* Ag2HgSnSe2Te2 (space group C2), Mn dopant on an Ag site, 1 in 8: HSE06 (remark: doubtful: the moment doesn't fit the electron count, so bands are partly filled on this k-mesh) computed largest energy gap near the Fermi level 0.233 eV, computed HOMO-LUMO gap 0.000 eV, net spin magnetic moment per cell 4.5 μB, max. atomic spin moment m_s 4.553 μB